Computed values

crystal & symmetry & system & experimental value & functional & remark & result \\
\hline
CsRb$_2$Au$_3$Sb$_2$ & R$\bar{3}$m & - & - & HSE06 hybrid DFT & - & Hill-averaged shear modulus G$_H$ 7.63 GPa; modulus of elasticity (Hill average) 19.85 GPa; elastic constant C$_{11}$ 24.76 GPa; elastic constant C$_{12}$ 8.33 GPa; elastic constant C$_{13}$ 12.91 GPa; elastic constant C$_{33}$ 36.06 GPa \\
NbMo$_3$ & Immm & - & - & OFR2 & - & average volume per atom 15.9 Å³/atom \\
Ta2O5 & Cmmm & - & Ta2O5 (phase not stated): band gap = 4.0 eV (n-type) & optB88-vdW & - & calculated largest spacing between adjacent energy levels near the Fermi level 2.082 eV; calculated energy separation between the highest filled and lowest empty states 2.082 eV \\
Al4N2PAs & R3m & Ga substituting for Al (site 4 of 4), 1 in 16 & - & DFT (PBEsol) & - & density of electronic states g(E) within roughly 0.4 eV on either side of the Fermi level 0.124 states/eV per atom \\
CsNaTiO$_3$ & Cmcm & - & - & PBEsol+DMFT & - & largest screened d-shell local moment in the paramagnetic phase 0.016 Bohr magnetons; instantaneous d-shell moment (maximum over sites) 1.207 Bohr magnetons \\
ZnSn2 & I4/mcm & Mg substituting for Zn, 1 in 8 & - & r2SCAN meta-GGA & - & lattice parameter a 7.117 angstrom; lattice constant c 5.531 angstrom; mean dopant-site bond length (CN = 2) 2.910 angstrom; volume change per atom 0.775 % \\
kesterite ZnCu2GeTe4 & - & boron replacing zinc, 1 out of 5 & - & DFT (PBEsol) & - & calculated energy separation between the highest filled and lowest empty states 0.000 eV \\
TiCu2Al & Fm-3m & Ga substituting for Al, 1 in 8 & - & DFT (PBEsol) & - & density of electronic states g(E) within roughly 0.4 eV on either side of the Fermi level 0.466 states/eV per atom \\
MnGeO3 & Cmcm & neutral Ge vacancy, 30-atom cell & - & r2SCAN meta-GGA & not the ground state & average nearest-neighbor outward relaxation at the defect site 0.243 angstrom; maximum host-atom displacement 0.370 angstrom \\
YPd$_2$Si & P6$_3$/mmc & $\mathrm{Vac_{Si}}^{0}$ defect, 32-atom cell & - & r2SCAN+SOC & - & density of electronic states g(E) within roughly 0.4 eV on either side of the Fermi level 0.506 states/eV per atom \\
AuTlS$_2$(100) surface & P4/mbm & 11.1 Å film & - & DFT (PBEsol) & - & ionization potential (IP) 5.10 eV \\
CoNiSn$_4$(11$\bar{2}$0) surface & R$\bar{3}$m & 4.3 Å film & - & DFT-LDA & - & calculated energy gap 0.00 eV \\
CaCo$_2$SiP & I4mm & $\mathrm{Co_{Si}}^{0}$ defect, 25-atom cell & - & TM & - & density of electronic states g(E) within roughly 0.4 eV on either side of the Fermi level 0.644 states/eV per atom \\
Y$_2$BiO$_2$ & I4/mmm & $\mathrm{Cd_{Y}}$ defect, 25% Cd & - & r2SCAN meta-GGA & - & lattice parameter a 3.850 angstrom; lattice constant c 14.14 angstrom; volume change per atom 3.813 % \\
Ca$_4$Au$_3$Sb & I4/mmm & $\mathrm{Pt_{Au}}$ defect (14-fold site), 1 in 12 & - & r2SCAN meta-GGA & doubtful & density of electronic states g(E) within roughly 0.4 eV on either side of the Fermi level 0.420 states/eV per atom \\
Mg$_3$HfPd$_4$ & P4/mmm & $\mathrm{Mg_{Pd}}^{0}$ defect (next to 8 Mg and 6 Pd), 32-atom cell & - & r2SCAN meta-GGA & - & average nearest-neighbor outward relaxation at the defect site 0.055 angstrom; maximum host-atom displacement 0.134 angstrom \\
AgCu$_2$Al$_4$(0001) surface & R$\bar{3}$m & 15.3 Å film & - & HSE06 hybrid DFT & - & calculated energy gap 0.00 eV \\
V$_{12}$Pt$_3$As & Pmmm & $\mathrm{Va_{V}}^{0}$ defect (site 4 of 5), 32-atom cell & - & r2SCAN+SOC & - & density of electronic states g(E) within roughly 0.4 eV on either side of the Fermi level 1.028 states/eV per atom \\
Zr$_7$TaCo$_2$Ni$_2$ & Cmm2 & - & - & DFT (PBEsol) & - & enthalpy of formation -0.30 eV/atom \\
BaSr$_5$TiO$_8$ & P4/mmm & middle pair & - & WC & doubtful: it includes the strain energy of another functional's geometry & defect–defect interaction energy (negative if attractive) 0.001 eV \\
CsAu$_2$F$_7$ & C2/c & - & - & HSE06 hybrid DFT & - & calculated smallest direct gap 4.234 eV \\
Ti$_2$In$_5$ & P4/mbm & $\mathrm{Ag_{In}}$ defect (site 1 of 2), 1 in 20 & - & DFT-LDA & - & density of electronic states g(E) within roughly 0.4 eV on either side of the Fermi level 0.734 states/eV per atom \\
Ti2MoAl5 & P4/mmm & - & - & r2SCAN meta-GGA & - & density of electronic states g(E) within roughly 0.4 eV on either side of the Fermi level 0.609 states/eV per atom \\
Ti6AlGaC & F-43m & - & - & r2SCAN meta-GGA & - & enthalpy of formation -0.50 eV/atom \\
Ca4Ru2CoIrSn8 & Cm & - & - & HSE06 hybrid DFT & doubtful: it includes the strain energy of another functional's geometry & enthalpy of formation -0.44 eV/atom \\
ThIrAl(10$\bar{1}$0) surface & P$\bar{6}$2m & 6.2 Å film & - & DFT (PBEsol) & - & surface energy σ 1.68 J/m^2 \\
Sc$_5$CN$_4$ & I4/m & - & - & r2SCAN meta-GGA & - & density of electronic states g(E) within roughly 0.2 eV on either side of the Fermi level 0.287 states/eV per atom \\
Sr$_2$VN$_3$(001) surface & C2/c & 18.3 Å film & - & HSE06 hybrid DFT & - & calculated energy gap 2.64 eV \\
BaBi$_2$O$_6$ & P$\bar{3}$1m & $\mathrm{S_{O}}$ defect, 1 in 18 & - & DFT (PBEsol) & - & energy of substitution 1.82 eV \\
WMo3S2Se6 & Pm & Ta substituting for Mo (site 2 of 3), 1 in 6 & - & DFT (PBEsol) & doubtful: the moment doesn't fit the electron count, so bands are partly filled on this k-mesh & net spin magnetic moment per cell 0.622 Bohr magnetons; largest local magnetic moment (spin contribution) 0.141 Bohr magnetons \\
Al5AsSb4 & Imm2 & (100) surface, 8.6 Å film & - & HSE12s+SOC & - & ionization potential (IP) 5.35 eV \\
PtAuAg$_2$(11$\bar{2}$0) surface & P$\bar{6}$m2 & 7.0 Å film & - & MS-PBEl & - & electron work function 4.43 eV \\